Simulation summary

When a sheet of CuClBr [Cm] (2 layers) is calculated with PBE+D3(BJ), the energy of cleavage is 0.28 J/m².
We ran SCAN on the v$_{N}^{0}$ defect (site 2 of 8) in GeN$_4$Si$_2$ [Pm] (periodic cell with 28 atoms) and found that its calculated maximum gap around the Fermi energy is 1.350 eV and its calculated HOMO-LUMO gap is 0.000 eV.
When Si$_4$TaW (010) [Cmmm] (film thickness 8.0 Å) is calculated with GGA-PBE, the vacuum work function is 4.35 eV.
When the O$_{i}^{0}$ defect in ClNZr [R$\bar{3}$m] (24-atom simulation cell, with respect to the elemental phases) is calculated with MACE-MPA-0 (machine-learned potential) (remark: doubtful: it includes the strain energy of another functional's geometry), the E$_{form}$ is 0.64 eV.
We ran r2SCAN+rVV10 on a sheet of Tl2O [R-3m] (2 layers) (remark: doubtful) and found that its m$_h$* (harmonic average over directions) is 0.512 m_e.
We ran PBE+D3(BJ) on the In$_{i}^{0}$ defect in In$_2$SSe [R3m] (periodic cell with 28 atoms) and found that its calculated maximum gap around the Fermi energy is 0.232 eV and its calculated HOMO-LUMO gap is 0.000 eV.
When the Pb$_{Ti}$ defect (site 1 of 2) in C$_3$Ti$_4$ [C2/m] (25% Pb doping, +3% biaxial strain in the (10$\bar{1}$0) plane) is calculated with AM05, the density of states within about 0.4 eV of the Fermi energy is 0.556 states/eV per atom.
We ran LDA on Mo$_3$S$_5$SeTe$_2$W [Pm] (remark: doubtful: it includes the strain energy of another functional's geometry) and found that its ΔH$_{mix}$ relative to WMo$_3$Se$_6$Te$_2$ (Pm) and WMo$_3$S$_6$Te$_2$ (Pm) is -6.101 meV per atom.